Calculated properties

We ran HSE06+SOC on holes in Ca2WO5 (C2) and found that its Seebeck coefficient α for a doping density of 1e+18/cm³ at 600 K is 774 μV/K, its Seebeck coefficient α for a doping density of 1e+19/cm³ at 600 K is 575 μV/K, its Seebeck coefficient α for a doping density of 1e+20/cm³ at 600 K is 378 μV/K and its Seebeck coefficient α for a doping density of 1e+21/cm³ at 600 K is 190 μV/K.
We ran r2SCAN+SOC on valence-band holes in La3InO6 (#36) and found that its Seebeck coefficient α for a doping density of 1e+18/cm³ at 600 K is 783 μV/K, its Seebeck coefficient α for a doping density of 1e+19/cm³ at 600 K is 585 μV/K, its Seebeck coefficient α for a doping density of 1e+20/cm³ at 600 K is 387 μV/K and its Seebeck coefficient α for a doping density of 1e+21/cm³ at 600 K is 194 μV/K.
We ran r2SCAN+SOC on electron carriers in ScAlN2 (#26) and found that its Seebeck coefficient α for a doping density of 1e+18/cm³ at 600 K is -733 μV/K, its Seebeck coefficient α for a doping density of 1e+19/cm³ at 600 K is -535 μV/K, its Seebeck coefficient α for a doping density of 1e+20/cm³ at 600 K is -339 μV/K and its Seebeck coefficient α for a doping density of 1e+21/cm³ at 600 K is -158 μV/K.
We ran HSE06+SOC on valence-band holes in Ag2SnTeSe2 (#36) and found that its Seebeck coefficient α for a doping density of 1e+18/cm³ at 600 K is 565 μV/K, its Seebeck coefficient α for a doping density of 1e+19/cm³ at 600 K is 375 μV/K, its Seebeck coefficient α for a doping density of 1e+20/cm³ at 600 K is 197 μV/K and its Seebeck coefficient α for a doping density of 1e+21/cm³ at 600 K is 77 μV/K.
When electrons in In2Te5 (C2/m) is calculated with r2SCAN+SOC (remark: The undoped crystal's own electrons and holes change the coefficient by 10 μV/K or more up to 10¹⁸ per cm³ at 900 K, and the second set's often at heavier doping and lower temperature too. Those values hang on the gap, and on giving electrons and holes the same relaxation time. r2SCAN usually makes a gap too narrow. HSE06 gives these bands a gap of 1.07 eV), the Seebeck coefficient α for a doping density of 1e+18/cm³ at 600 K is -512 μV/K, the Seebeck coefficient α for a doping density of 1e+19/cm³ at 600 K is -320 μV/K, the Seebeck coefficient α for a doping density of 1e+20/cm³ at 600 K is -158 μV/K and the Seebeck coefficient α for a doping density of 1e+21/cm³ at 600 K is -55 μV/K.
When electron carriers in double perovskite Cs2NaYBr6 is calculated with r2SCAN+SOC, the Seebeck coefficient α for a doping density of 1e+18/cm³ at 600 K is -753 μV/K, the Seebeck coefficient α for a doping density of 1e+19/cm³ at 600 K is -554 μV/K, the Seebeck coefficient α for a doping density of 1e+20/cm³ at 600 K is -357 μV/K and the Seebeck coefficient α for a doping density of 1e+21/cm³ at 600 K is -166 μV/K.
We ran r2SCAN+SOC on valence-band holes in alpha-HoSF and found that its Seebeck coefficient α for a doping density of 1e+18/cm³ at 600 K is 613 μV/K, its Seebeck coefficient α for a doping density of 1e+19/cm³ at 600 K is 416 μV/K, its Seebeck coefficient α for a doping density of 1e+20/cm³ at 600 K is 231 μV/K and its Seebeck coefficient α for a doping density of 1e+21/cm³ at 600 K is 105 μV/K.
When electron carriers in potassium strontium carbonate fluoride (KSr(CO3)F) (#187) is calculated with HSE06+SOC, the Seebeck coefficient α for a doping density of 1e+18/cm³ at 600 K is -520 μV/K, the Seebeck coefficient α for a doping density of 1e+19/cm³ at 600 K is -324 μV/K and the Seebeck coefficient α for a doping density of 1e+20/cm³ at 600 K is -143 μV/K.
When electrons in Ca3GeO (Pnma) is calculated with r2SCAN+SOC (remark: The undoped crystal's own electrons and holes change the coefficient by 10 μV/K or more up to 10¹⁸ per cm³ at 600 K and up to 10¹⁹ at 900 K, and the second set's often at heavier doping and lower temperature too. Those values hang on the gap, and on giving electrons and holes the same relaxation time. r2SCAN usually makes a gap too narrow. HSE06 gives these bands a gap of 0.65 eV), the Seebeck coefficient α for a doping density of 1e+18/cm³ at 600 K is -336 μV/K, the Seebeck coefficient α for a doping density of 1e+19/cm³ at 600 K is -275 μV/K, the Seebeck coefficient α for a doping density of 1e+20/cm³ at 600 K is -119 μV/K and the Seebeck coefficient α for a doping density of 1e+21/cm³ at 600 K is -42 μV/K.
We ran r2SCAN+SOC on valence-band holes in Rb2PdC2 (#164) and found that its Seebeck coefficient α for a doping density of 1e+18/cm³ at 600 K is 766 μV/K, its Seebeck coefficient α for a doping density of 1e+19/cm³ at 600 K is 568 μV/K, its Seebeck coefficient α for a doping density of 1e+20/cm³ at 600 K is 369 μV/K and its Seebeck coefficient α for a doping density of 1e+21/cm³ at 600 K is 171 μV/K.
We ran r2SCAN+SOC on electron carriers in Rh2O3(III)-type indium oxide and found that its Seebeck coefficient α for a doping density of 1e+18/cm³ at 600 K is -369 μV/K, its Seebeck coefficient α for a doping density of 1e+19/cm³ at 600 K is -183 μV/K and its Seebeck coefficient α for a doping density of 1e+20/cm³ at 600 K is -55 μV/K.
We ran r2SCAN+SOC on valence-band holes in scandium metaphosphate (ScP3O9) (#9) (remark: The holes are so heavy that they may hop rather than move in bands, which the calculation assumes) and found that its Seebeck coefficient α for a doping density of 1e+18/cm³ at 600 K is 771 μV/K, its Seebeck coefficient α for a doping density of 1e+19/cm³ at 600 K is 572 μV/K, its Seebeck coefficient α for a doping density of 1e+20/cm³ at 600 K is 374 μV/K and its Seebeck coefficient α for a doping density of 1e+21/cm³ at 600 K is 172 μV/K.
When electrons in HoAgPb (P63mc) is calculated with r2SCAN+SOC (remark: The undoped crystal's own electrons and holes change the coefficient by 10 μV/K or more up to 10²¹ per cm³ at 300 K, up to 10²¹ at 600 K and up to 10²¹ at 900 K, and the second set's often at heavier doping and lower temperature too. Those values hang on the overlap, and on giving electrons and holes the same relaxation time. r2SCAN can close a real gap), the Seebeck coefficient α for a doping density of 1e+18/cm³ at 600 K is -28 μV/K, the Seebeck coefficient α for a doping density of 1e+19/cm³ at 600 K is -28 μV/K, the Seebeck coefficient α for a doping density of 1e+20/cm³ at 600 K is -28 μV/K and the Seebeck coefficient α for a doping density of 1e+21/cm³ at 600 K is -30 μV/K.
We ran r2SCAN+SOC on electron carriers in SrBi2F8 (#12) and found that its Seebeck coefficient α for a doping density of 1e+18/cm³ at 600 K is -784 μV/K, its Seebeck coefficient α for a doping density of 1e+19/cm³ at 600 K is -585 μV/K, its Seebeck coefficient α for a doping density of 1e+20/cm³ at 600 K is -387 μV/K and its Seebeck coefficient α for a doping density of 1e+21/cm³ at 600 K is -188 μV/K.
When holes in Li8SiO6 (P63cm) is calculated with r2SCAN+SOC (remark: The holes are so heavy that they may hop rather than move in bands, which the calculation assumes), the Seebeck coefficient α for a doping density of 1e+18/cm³ at 600 K is 860 μV/K, the Seebeck coefficient α for a doping density of 1e+19/cm³ at 600 K is 662 μV/K, the Seebeck coefficient α for a doping density of 1e+20/cm³ at 600 K is 464 μV/K and the Seebeck coefficient α for a doping density of 1e+21/cm³ at 600 K is 266 μV/K.
When valence-band holes in Cu2HgGeSeS3 (#8) is calculated with HSE06+SOC, the Seebeck coefficient α for a doping density of 1e+18/cm³ at 600 K is 636 μV/K, the Seebeck coefficient α for a doping density of 1e+19/cm³ at 600 K is 440 μV/K, the Seebeck coefficient α for a doping density of 1e+20/cm³ at 600 K is 258 μV/K and the Seebeck coefficient α for a doping density of 1e+21/cm³ at 600 K is 115 μV/K.